{"formula": "trigonal ULa₂O₆(112̄0) slab", "sg": "P3̄m1", "case": "5.9 Å thin film", "xc": "PBEsol", "calculated band gap [eV]": 1.68}
{"formula": "Al5As2Sb3", "sg": "Cm", "xc": "PET-MAD-S 1.6+D3(BJ) (machine-learned potential)", "shear modulus (VRH average) [GPa]": 32.39, "E_VRH [GPa]": 81.92, "highest zone-center phonon frequency of the computed cell [1/cm]": 357.2, "ν (Hill average)": 0.265, "hardness (Vickers, empirical estimate) [GPa]": 4.891, "aggregate compressional wave velocity V_P [km s⁻¹]": 4.966}
{"formula": "L12 CrPt3", "sg": "Pm-3m", "case": "Hf substituting for Cr, 1 in 8", "xc": "PET-OMat-S (machine-learned potential)", "ΔE_sub [eV]": -3.11}
{"formula": "Hf2TiV2N5", "sg": "R3m", "case": "C substituting for N (site 1 of 5), 1 in 20", "xc": "PBEsol+DMFT", "largest screened d-shell local moment in the paramagnetic phase [μB]": 1.265, "largest instantaneous d-shell moment m_inst [μB]": 2.125}
{"formula": "tetragonal BaIr₂Sn₂(100) slab", "sg": "P4/nmm", "case": "6.8 Å thin film", "xc": "TASK", "workfunction [eV]": 3.05}
{"formula": "orthorhombic TiCu₄(001) slab", "sg": "Pnma", "case": "6.4 Å thin film", "xc": "BEEF-vdW", "remark": "doubtful: it includes the strain energy of another functional's geometry", "surface energy γ [J/m2]": 1.65}
{"formula": "orthorhombic In₂Ga₃Sb₅", "sg": "F222", "case": "Sb-site S (S_Sb) (next to 4 Ga and 2 Sb), 1 out of 15", "xc": "PBEsol", "ΔE_sub [eV]": -0.37}
{"formula": "monoclinic Li₂CuO₂ (dilithium cuprate)", "sg": "C2/m", "case": "O-site Se (Se_O), 1 out of 12", "xc": "HSE06", "remark": "doubtful", "calculated largest spacing between adjacent energy levels near the Fermi level [eV]": 1.975}
{"formula": "monoclinic InGa₅P₂As₄", "sg": "Cm", "case": "neutral antisite In on the Ga sublattice (In_Ga) (site 2 of 5), pure-element reservoirs, 36-atom supercell", "xc": "optB88-vdW", "E_form [eV]": 0.35}
{"formula": "SnTe₅", "case": "slab model of the (100) surface, around 11 angstroms thick, outermost tellurium swapped out for sulfur", "xc": "HSE06", "calculated band gap [eV]": 0.00}
{"formula": "tetragonal Pd₅Zn₂Al", "sg": "I4/mmm", "xc": "PBEsol", "volume [Å³ per atom]": 14.0}
{"formula": "tetragonal Ba₂NiO₄(001) slab", "sg": "I4/mmm", "case": "19.3 Å thin film", "xc": "r2SCAN+rVV10", "workfunction [eV]": 3.19}